Computed values

At the DFT-r2SCAN level, C₄CsCuO₄ [#8] shows a clamped-ion permittivity ε∞ computed with the r2SCAN functional of 2.90.
At the r2SCAN with spin-orbit coupling level, PbBrCl [Pnma] shows a valence-band-edge spin splitting calculated with r²SCAN of 0.000 meV, a Rashba spin-orbit coupling strength at the top of the valence band in r2SCAN of 0.00 eV Å, a r2SCAN spin splitting at the conduction band minimum of 0.000 meV, a Rashba coupling strength αR at the bottom of the conduction band in r2SCAN of 0.00 eV Å and a valley splitting Δv of the valence band edge at the r²SCAN level of 0.000 meV.